First-principles data

RPBE on r2SCAN geometries run on vanadium aluminum carbide (P63/mmc), Cu diffusing by the vacancy mechanism, on the Al sublattice, in a pair with one Al vacancy (remark: not checked against measurements; activation energies built on it missed their lab check) finished: migration barrier (within the (001) plane) = 0.78 eV, top of the highest hop in which the guest moves (above the lowest guest-vacancy pair) = 0.73 eV
DFT (r2SCAN) run on Hf2Si (I4/mcm), Si vacancy (remark: this method missed its lab check on diffusion in compounds; a lower path may exist) finished: migration barrier (in the basal plane) = 6.42 eV, activation energy of diffusion, formation plus migration (in the basal plane, stoichiometric crystal at 300 °C) = 9.13 eV
RPBE run on Al vacancy on the Al/Ru-terminated (211) surface of CsCl-type RuAl, ideal bulk-truncated surface (remark: the same calculation in r2SCAN missed its lab check on pure metals' adatoms; its lowest form is Ru vacancy plus Ru on Al's site; uses lower magnetic states in which it wasn't relaxed; this ideal face wouldn't be stable in equilibrium) finished: migration barrier (along [01-1]) = 2.33 eV, activation energy of diffusion, formation plus migration (along [01-1], stoichiometric crystal at 300 °C) = 2.67 eV, migration barrier counted from the lowest metastable state on its path (along [01-1]) = 1.47 eV
DFT (r2SCAN) run on rhodium silicide (Pnma), native Rh interstitial (Rh_{i}) (remark: this method missed its lab check on diffusion in compounds) finished: migration barrier (along b) = 0.89 eV, activation energy of diffusion, formation plus migration (along b, stoichiometric crystal at 300 °C) = 4.21 eV
DFT (r2SCAN) run on Ta (Im-3m), Mn migration by the interstitial mechanism (remark: not checked against measurements; a lower path may be missing; activation energies built on it missed their lab check) finished: migration barrier (in all three dimensions) = 0.28 eV
hybrid DFT (HSE06) run on diffusion of the interstitial H along the Σ5 (310)[001] symmetric tilt grain boundary in diamond-cubic Si, Q = +1 (remark: not checked against measurements; no finite-size charge correction) finished: migration barrier (along [001]) = 0.82 eV, migration barrier (along [1-30]) = 0.79 eV, migration barrier in the easiest direction minus the bulk's = 0.29 eV
HSE06 on r2SCAN geometries run on Ti2AlC (P63/mmc), Ag diffusing by the vacancy mechanism, on the Al sublattice, in a pair with one Al vacancy (remark: not checked against measurements; a hybrid on so coarse a k-mesh is unreliable in a metal; activation energies built on it missed their lab check) finished: migration barrier (within the (001) plane) = 0.91 eV
DFT (PBEsol) run on palladium monosilicide (Pnma), Pd vacancy defect (Vac_{Pd}) (remark: the same calculation in r2SCAN missed its lab check on diffusion in compounds; a lower path may exist) finished: migration barrier (along a) = 2.38 eV, activation energy of diffusion, formation plus migration (along a, stoichiometric crystal at 300 °C) = 3.33 eV, migration barrier (along c) = 2.38 eV, activation energy of diffusion, formation plus migration (along c, stoichiometric crystal at 300 °C) = 3.33 eV
RPBE run on hcp titanium, vacancy-mediated Ge diffusion on the Ti sublattice, path: the lowest for long-range travel within one plane finished: migration barrier = 0.81 eV
RPBE run on diffusion of the Si vacancy along the (113) twin boundary in C54 TiSi2, lattice parameters labelled so that a < b < c (remark: not checked against measurements) finished: migration barrier (along [1-10]) = 0.31 eV, migration barrier (in the plane, perpendicular to [1-10]) = 0.71 eV, migration barrier in the easiest direction minus the bulk's = -0.10 eV, migration barrier in the easiest direction minus the bulk's, plus the segregation energy = -1.77 eV
RPBE on r2SCAN geometries run on ZrN (Fm-3m), Pt migration by the vacancy mechanism, on N's site, paired with a vacancy of N (remark: not checked against measurements; activation energies built on it missed their lab check) finished: migration barrier (in all three dimensions) = 3.15 eV, top of the highest hop in which the guest moves (above the lowest guest-vacancy pair) = 2.76 eV
DFT (r2SCAN) run on rhodium metal, vacancy-mediated In diffusion on the Rh sublattice, path: the lowest for long-range travel finished: migration barrier = 1.98 eV
RPBE run on diffusion of the Ni vacancy along the Σ7 (321)[-111] symmetric tilt grain boundary in CsCl-type NiAl (remark: not checked against measurements) finished: migration barrier (along [-111]) = 1.48 eV, migration barrier (along [1-45]) = 1.48 eV, migration barrier in the easiest direction minus the bulk's = -0.90 eV, migration barrier in the easiest direction minus the bulk's, plus the segregation energy = -0.94 eV
hybrid DFT (HSE06) run on magnesia, interstitial Ga (Ga_{i}) diffusion, path: the lowest for long-range travel, charge +3 (remark: not checked against measurements) finished: migration barrier = 0.70 eV
DFT (r2SCAN) run on HZO (Pc), interstitial Ga (Ga_{i}) diffusion, an ordered alloy, path: the lowest for long-range travel along one line, charge +3 (remark: not checked against measurements) finished: migration barrier = 2.10 eV
optB86b-vdW on r2SCAN geometries run on tungsten disilicide (I4/mmm), interstitial Ag (Ag_{i}) diffusion (remark: not checked against measurements) finished: migration barrier (within the (001) plane) = 2.65 eV, upper bound on the migration barrier (in all three dimensions) = 3.22 eV
DFT (PBEsol) run on alpha-quartz SiO2 (P3221), Au migration by the interstitial mechanism, path: the lowest for long-range travel along one line, charge -1 (remark: not checked against measurements) finished: migration barrier = 0.10 eV
RPBE run on the Si adatom on Si-terminated ThSi2-type LaSi2(112), ideal cut, lowest-energy termination (remark: the same calculation in r2SCAN missed its lab check on pure metals' adatoms; this ideal face wouldn't be stable in equilibrium) finished: migration barrier (across [-110]) = 1.20 eV
hybrid DFT (HSE06) run on alpha-aluminum oxide, interstitial Cu (Cu_{i}) diffusion, path: the lowest for long-range travel within one plane, charge +1 (remark: not checked against measurements) finished: migration barrier = 1.89 eV, migration volume (positive if pressure raises the barrier) = 4.1 Å³, slope of the migration barrier with tensile biaxial strain in the (001) plane = -114 meV/%, slope of the migration barrier with tensile strain under uniaxial stress along [100] (minimum over orientations) = -76 meV/%, slope of the migration barrier with tensile strain under uniaxial stress along [100] (maximum over orientations) = 10 meV/%
DFT (r2SCAN) run on rutile germania (P42/mnm), vacancy-mediated F diffusion on the O sublattice, path: the lowest for long-range travel along one line, charge +3 (remark: the pair may not be bound; not checked against measurements) finished: migration barrier = 1.73 eV
optB86b-vdW on r2SCAN geometries run on molybdenum monocarbide (P-6m2), Co diffusing by the vacancy mechanism, on the C sublattice, in a pair with one C vacancy (remark: not checked against measurements; activation energies built on it missed their lab check) finished: migration barrier (along [110]) = 2.35 eV, upper bound on the migration barrier (within the (001) plane) = 2.46 eV, upper bound on the migration barrier (in all three dimensions) = 3.98 eV, top of the highest hop in which the guest moves (above the lowest guest-vacancy pair) = 2.35 eV
RPBE run on Ru vacancy on the Al-terminated (101) surface of Os2Al3-type Ru2Al3, most stable termination, unreconstructed (remark: the same calculation in r2SCAN missed its lab check on pure metals' adatoms; its lowest form is Al vacancy plus Al on Ru's site; a lower path may exist; this ideal face wouldn't be stable in equilibrium; uses lower magnetic states in which it wasn't relaxed) finished: migration barrier (across [010]) = 3.17 eV, activation energy of diffusion, formation plus migration (across [010], stoichiometric crystal at 300 °C) = 4.16 eV, migration barrier counted from the lowest metastable state on its path (across [010]) = 3.13 eV
DFT (PBEsol) run on Ta adatom on the Si-terminated Ta2Si(211) surface (CuAl2 structure), ideal bulk-truncated surface (remark: the same calculation in r2SCAN missed its lab check on pure metals' adatoms; its lowest form is Ta on Si's site plus Si adatom; another, rearranged cut of this plane is lower; this ideal face wouldn't be stable in equilibrium) finished: migration barrier (along [-111]) = 1.37 eV, activation energy of diffusion, formation plus migration (along [-111], stoichiometric crystal at 300 °C) = 2.38 eV, migration barrier counted from the lowest metastable state on its path (along [-111]) = 0.49 eV, saddle-point energy relative to the unreconstructed defect (along [-111]) = 0.97 eV, migration barrier (across [-111]) = 2.37 eV, activation energy of diffusion, formation plus migration (across [-111], stoichiometric crystal at 300 °C) = 3.38 eV
PBEsol on r2SCAN geometries run on diniobium nitride (P-31m), interstitial Cu (Cu_{i}) diffusion (remark: not checked against measurements) finished: migration barrier (within the (001) plane) = 1.40 eV, upper bound on the migration barrier (in all three dimensions) = 2.84 eV, solution energy at the highest saddle (against bulk Cu) = 5.49 eV
DFT (PBEsol) run on Os2Al3 (I4/mmm), Os on Al's site paired with one Al vacancy (remark: the same calculation in r2SCAN missed its lab check on diffusion in compounds; its lowest form is Os vacancy plus 2 × Os on Al's site; uses lower magnetic states in which it wasn't relaxed) finished: migration barrier (in the basal plane) = 1.61 eV, activation energy of diffusion, formation plus migration (in the basal plane, stoichiometric crystal at 300 °C) = 4.49 eV, saddle-point energy relative to the unreconstructed defect (in the basal plane) = 0.92 eV
hybrid DFT (HSE06) run on IGZO (P2/m), interstitial H (H_{i}) diffusion, with its cations ordered, path: the lowest for long-range travel along one line, charge +1 (remark: not checked against measurements) finished: migration barrier = 0.38 eV
optB86b-vdW on r2SCAN geometries run on titanium mononitride (Fm-3m), interstitial Ag (Ag_{i}) diffusion (remark: not checked against measurements) finished: migration barrier (in all three dimensions) = 0.57 eV, solution energy at the highest saddle (against bulk Ag) = 12.99 eV
hybrid DFT (HSE06) run on 3C-silicon carbide (F-43m), interstitial Cu (Cu_{i}) diffusion, path: the lowest for long-range travel, charge +1 (remark: not checked against measurements) finished: migration barrier = 1.70 eV, migration volume (positive if pressure raises the barrier) = 1.9 Å³, slope of the migration barrier with tensile biaxial strain in the (001) plane = -36 meV/%, slope of the migration barrier with tensile strain under uniaxial stress along [110] (minimum over orientations) = -55 meV/%, slope of the migration barrier with tensile strain under uniaxial stress along [110] (maximum over orientations) = 17 meV/%
hybrid DFT (HSE06) run on anatase titania, interstitial H (H_{i}) diffusion, path: the lowest for long-range travel within one plane, charge +1 (remark: not checked against measurements) finished: migration barrier = 0.51 eV
DFT (r2SCAN) run on Mo3Al (Pm-3n), Al vacancy defect (Vac_{Al}) (remark: this method missed its lab check on diffusion in compounds) finished: migration barrier = 4.13 eV, activation energy of diffusion, formation plus migration (stoichiometric crystal at 300 °C) = 7.22 eV
DFT (r2SCAN) run on NiSi (Pnma), interstitial Si (remark: this method missed its lab check on diffusion in compounds; its lowest form is Si on Ni's site plus Ni interstitial) finished: migration barrier (along c) = 1.14 eV, activation energy of diffusion, formation plus migration (along c, stoichiometric crystal at 300 °C) = 4.04 eV, migration barrier counted from the lowest metastable state on its path (along c) = 0.42 eV
DFT (r2SCAN) run on diffusion of the Ni vacancy along the coincidence interface of Si-terminated NiSi2(111) with Si-terminated 3C-SiC(111), periodic interface cell with 9:13 surface cells, 13.9° between the lattices, SiC strain 2.9% × 2.9% (remark: this method missed its lab check; an idealized interface) finished: migration barrier (along [-101]) = 1.86 eV, migration barrier (along [1-21]) = 1.86 eV, migration barrier in the easiest direction minus the bulk's = -0.37 eV, migration barrier in the easiest direction minus the bulk's, plus the segregation energy = -0.95 eV